DFT results

B2GP-PLYP-D3(BJ)//ωB97X-D3(BJ) run on the gas-phase ion-pair formation e⁻ + PhCF3 → Ph⁺ + CF3⁻ + e⁻, parent molecule: trifluoromethylbenzene (remark: not checked against measurements) finished: thermodynamic energy threshold E_thr at 0 K = 11.18 eV
r²SCAN-D4//ωB97X-D3(BJ) run on gas-phase dissociative electron attachment e⁻ + Ti(OiPr) → Ti + OiPr⁻ (remark: not checked against measurements; a ground state's spin is unsure) finished: thermodynamic energy threshold E_thr at 0 K = 2.95 eV
r²SCAN-D4//ωB97X-D3(BJ) run on gas-phase dissociative ionization e⁻ + SeMeBr → SeBr + CH3⁺ + 2 e⁻ (remark: not checked against measurements) finished: thermodynamic energy threshold E_thr at 0 K = 12.51 eV
PBE0-D3(BJ)//ωB97X-D3(BJ) run on dissociative attachment of a free electron to BiBr2 (gas phase, products BiBr⁻ and Br) (remark: not checked against measurements) finished: thermodynamic energy threshold E_thr at 0 K = 0.64 eV
ωB97M-V//ωB97X-D3(BJ) run on the gas-phase dissociative ionization e⁻ + AlMe2(NiPr2) → AlMe(NiPr2)⁺ + CH3 + 2 e⁻ (remark: not checked against measurements) finished: thermodynamic energy threshold E_thr at 0 K = 9.02 eV
B2GP-PLYP-D3(BJ)//ωB97X-D3(BJ) run on dissociative electron ionisation of an isolated WO2Cl2 molecule giving neutral WO2Cl, Cl⁺ and 2 outgoing electrons (remark: not checked against measurements) finished: thermodynamic energy threshold E_thr at 0 K = 17.61 eV
r²SCAN-D4//ωB97X-D3(BJ) run on gas-phase dissociative electron attachment e⁻ + Si(NMe2)3(NEtMe) → Si(NMe2)2(NEtMe) + NMe2⁻ (remark: not checked against measurements) finished: thermodynamic energy threshold E_thr at 0 K = 3.43 eV
r²SCAN-D4//ωB97X-D3(BJ) run on dissociative attachment of a free electron to ZrCl(NH2)2 (gas phase, products Zr(NH2)2⁻ and Cl) (remark: not checked against measurements) finished: thermodynamic energy threshold E_thr at 0 K = 5.14 eV
B2GP-PLYP-D3(BJ)//ωB97X-D3(BJ) run on gas-phase dissociative ionization e⁻ + Si(tBu)Cl3 → Si(tBu)Cl2⁺ + Cl + 2 e⁻ (remark: not checked against measurements) finished: thermodynamic energy threshold E_thr at 0 K = 11.72 eV
PBE0-D3(BJ)//ωB97X-D3(BJ) run on dissociative electron ionisation of an isolated Ge(O)H molecule giving neutral GeO, H⁺ and 2 outgoing electrons (remark: not checked against measurements) finished: thermodynamic energy threshold E_thr at 0 K = 14.38 eV
B2GP-PLYP-D3(BJ)//ωB97X-D3(BJ) run on gas-phase DEA pathway of CH2FCF3 with CF3⁻ as the ionic fragment and CH2F as the neutral fragment, parent molecule: 1,1,1,2-tetrafluoroethane (remark: not checked against measurements) finished: thermodynamic energy threshold E_thr at 0 K = 2.38 eV
B2GP-PLYP-D3(BJ)//ωB97X-D3(BJ) run on the gas-phase dissociative ionization e⁻ + HfCpMe → HfCp + CH3⁺ + 2 e⁻ (remark: not checked against measurements; spin-contaminated) finished: thermodynamic energy threshold E_thr at 0 K = 12.86 eV
PBE0-D3(BJ)//ωB97X-D3(BJ) run on gas-phase dissociative ionization e⁻ + SiH(OMe)2 → SiH(OMe) + OCH3⁺ (rearranged) + 2 e⁻ (remark: not checked against measurements) finished: thermodynamic energy threshold E_thr at 0 K = 10.66 eV
PBE0-D3(BJ)//ωB97X-D3(BJ) run on the gas-phase dissociative ionization e⁻ + SiMe3(NHSiMe3) → SiMe3 + NHSiMe3⁺ (rearranged) + 2 e⁻ (remark: not checked against measurements) finished: thermodynamic energy threshold E_thr at 0 K = 10.38 eV
CCSD(T)//ωB97X-D3(BJ) run on dissociative attachment of a free electron to CrO2H2 (gas phase, products CrO2H⁻ and H) (remark: not checked against measurements; some of this molecule's thresholds have a large triples correction) finished: thermodynamic energy threshold E_thr at 0 K = -0.49 eV
CCSD(T)//ωB97X-D3(BJ) run on gas-phase dissociative ionization e⁻ + InMe(O2CH) → InMe⁺ + O2CH + 2 e⁻ (remark: not checked against measurements) finished: thermodynamic energy threshold E_thr at 0 K = 10.50 eV
CCSD(T)//ωB97X-D3(BJ) run on gas-phase dissociative electron attachment e⁻ + InCl2(OEt) → InCl2⁻ + OEt (remark: not checked against measurements; a structure keeps a stray imaginary mode) finished: thermodynamic energy threshold E_thr at 0 K = -0.33 eV
r²SCAN-D4//ωB97X-D3(BJ) run on gas-phase dissociative ionization e⁻ + TiCl3(OSiMe3) → TiCl3⁺ + OSiMe3 + 2 e⁻ (remark: not checked against measurements) finished: thermodynamic energy threshold E_thr at 0 K = 13.60 eV
CCSD(T)//ωB97X-D3(BJ) run on formation of the AlCl⁺/CF3⁻ ion pair in electron collisions with free Al(CF3)Cl molecules (remark: not checked against measurements) finished: thermodynamic energy threshold E_thr at 0 K = 8.74 eV
ωB97M-V//ωB97X-D3(BJ) run on GeBr + Br⁻ channel of DEA to gaseous GeBr2 (remark: not checked against measurements) finished: thermodynamic energy threshold E_thr at 0 K = 0.11 eV
B2GP-PLYP-D3(BJ)//ωB97X-D3(BJ) run on F⁻ formation from gaseous IrF2 by electron-induced ion-pair dissociation, leaving IrF⁺ (remark: not checked against measurements) finished: thermodynamic energy threshold E_thr at 0 K = 10.90 eV
r²SCAN-D4//ωB97X-D3(BJ) run on gas-phase dissociative ionization e⁻ + MoO(NMe2) → MoO⁺ + NMe2 + 2 e⁻ (remark: not checked against measurements; a ground state's spin is unsure) finished: thermodynamic energy threshold E_thr at 0 K = 11.18 eV
B2GP-PLYP-D3(BJ)//ωB97X-D3(BJ) run on gas-phase Br⁺ formation via e⁻ + MgBr → Mg + Br⁺ + 2e⁻ (remark: not checked against measurements) finished: thermodynamic energy threshold E_thr at 0 K = 14.34 eV
CCSD(T)//ωB97X-D3(BJ) run on gas-phase dissociative ionization e⁻ + CMe2 → CMe⁺ + CH3 + 2 e⁻ (remark: not checked against measurements; a ground state's spin is unsure) finished: thermodynamic energy threshold E_thr at 0 K = 11.93 eV
B2GP-PLYP-D3(BJ)//ωB97X-D3(BJ) run on gas-phase dissociative ionization e⁻ + TaCl4(dmp) → TaCl3(dmp)⁺ + Cl + 2 e⁻, dmp: 3-dimethylaminopropyl (remark: not checked against measurements) finished: thermodynamic energy threshold E_thr at 0 K = 9.85 eV
CCSD(T)//ωB97X-D3(BJ) run on gas-phase dissociative ionization e⁻ + iBu → CH3CH(CH)CH3⁺ (rearranged) + H + 2 e⁻, parent molecule: isobutyl radical (remark: not checked against measurements) finished: thermodynamic energy threshold E_thr at 0 K = 10.41 eV
B2GP-PLYP-D3(BJ)//ωB97X-D3(BJ) run on the gas-phase dissociative ionization e⁻ + SiMe2F2 → SiMeF2⁺ + CH3 + 2 e⁻ (remark: not checked against measurements) finished: thermodynamic energy threshold E_thr at 0 K = 11.73 eV
r²SCAN-D4//ωB97X-D3(BJ) run on the gas-phase ion-pair formation e⁻ + ZrF4(OH2) → ZrF4⁻ + H2O⁺ + e⁻ (remark: not checked against measurements) finished: thermodynamic energy threshold E_thr at 0 K = 12.48 eV
PBE0-D3(BJ)//ωB97X-D3(BJ) run on gas-phase dissociative ionization e⁻ + Sb(SiMe3)2 → Sb(SiMe3) + SiMe3⁺ + 2 e⁻ (remark: not checked against measurements) finished: thermodynamic energy threshold E_thr at 0 K = 8.75 eV
r²SCAN-D4//ωB97X-D3(BJ) run on the gas-phase dissociative electron attachment e⁻ + Mg(NH2)(OtBu) → Mg(OtBu) + NH2⁻ (remark: not checked against measurements) finished: thermodynamic energy threshold E_thr at 0 K = 2.76 eV
PBE0-D3(BJ)//ωB97X-D3(BJ) run on gas-phase ion-pair formation e⁻ + W(CO)5(NCMe) → W(CO)5⁻ + MeCN⁺ + e⁻, NCMe: acetonitrile (remark: not checked against measurements) finished: thermodynamic energy threshold E_thr at 0 K = 11.08 eV
ωB97M-V//ωB97X-D3(BJ) run on gas-phase dissociative ionization e⁻ + Ru(CO)3(NCMe) → Ru(CO)2(NCMe) + CO⁺ + 2 e⁻, NCMe: acetonitrile (remark: not checked against measurements) finished: thermodynamic energy threshold E_thr at 0 K = 15.75 eV